Calculated properties

Compound & Case & Method & Remark & Interstitial segregation energy with respect to bulk RuAl (negative if segregation is exothermic) [eV] \\
\hline
interstitial B at the Σ3 (111)[1-10] symmetric tilt grain boundary in CsCl-type RuAl & most stable interstitial site, one solute atom per 0.62 nm² & r2SCAN & not checked against measurements & 0.14 \\
interstitial C at the coincidence interface of RuAl(110) with N-terminated TiN(111) & most stable interstitial site, one solute atom per 1.64 nm², matched at 13:21 surface cells, rotated by 11.3°, TiN strained by 1.7% and -1.2% & r2SCAN & not checked against measurements; an idealized interface, with no sites tried inside the TiN & -0.27 \\